Computed values

Task: estimate the DFT-r2SCAN result for Oᵢ⁰ in BaYCuNiO₅ (space group P4mm, #99) (vs. pure elements, 36 atoms/cell).
Answer: defect formation enthalpy ΔH_f -0.7 eV

Q: What does DFT-PBEsol give for the (001) facet of SrHN (space group Cmcm, #63) (film thickness 13.6 Å)?
A: The E_vac − E_VBM is 2.7 eV.

Task: estimate the PET-OMat-S (machine-learned potential) result for La₂Y₃PdPt (space group P1̄, #2).
Answer: VRH shear modulus G 22.07 GPa, modulus of elasticity (Hill average) 56.79 GPa, highest zone-center phonon frequency of the computed cell 157.8 1/cm, energy of mixing ΔE_mix (reference states: La₂Y₃Pt₂ and La₂Y₃Pd₂, both in space group C2/m) -0.829 meV per atom, polycrystalline Poisson's ratio ν (Hill average) 0.287 and polycrystalline longitudinal sound velocity 3.237 km/s

Task: estimate the DFT-HSE06 result for BaSrLa2F10 (space group I4/mmm).
Answer: calculated electronic band gap 7.9 eV

Task: estimate the r2SCAN+SOC result for the (001) facet of PtAg₂ (space group P2/m, #10) (film thickness 12.3 Å).
Answer: specific surface energy 1.3 J m-2

Q: What does vdW-DF-C09 give for Co₄Cu₅ (space group I4/mmm, #139)?
A: The net magnetic moment μ is 0.7 μB per atom.

Q: What does DFT-r2SCAN give for a neutral Zn-on-Si antisite in LaZn3Si (space group I4mm) (25-atom cell)?
A: The density of states within about 0.4 eV of the Fermi energy is 0.339 states/eV per atom.

Task: estimate the rVV10 result for a two-dimensional crystal of Hf₂TaS₄Se₂ (space group C2/m, #12) (N = 2 layers).
Answer: energy of cleavage 0.4 J m-2